{"formula": "RbLiMn2I8", "sg": "P-3", "xc": "r2SCAN+U+rVV10", "mean Bader basin volume (Rb) [Å³]": 32.7, "mean Bader basin volume (Li) [Å³]": 4.0, "mean Bader basin volume (Mn) [Å³]": 15.6, "mean Bader basin volume (I) [Å³]": 48.0}
{"formula": "tetragonal Fe1 H1 P1 Sc1", "sg": "P4/nmm", "xc": "DFT (r2SCAN)", "mean Bader basin volume (Sc) [Å³]": 10.2, "mean Bader basin volume (Fe) [Å³]": 11.1, "mean Bader basin volume (P) [Å³]": 19.7, "mean Bader basin volume (H) [Å³]": 7.3}